Calculated properties

- orthorhombic Mn3Co4Ga (Imm2, no. 44): r2SCAN compression modulus 140 GPa
- orthorhombic Ti3C2N (Immm, no. 71): r2SCAN mean atomic volume 9.9 Å³/atom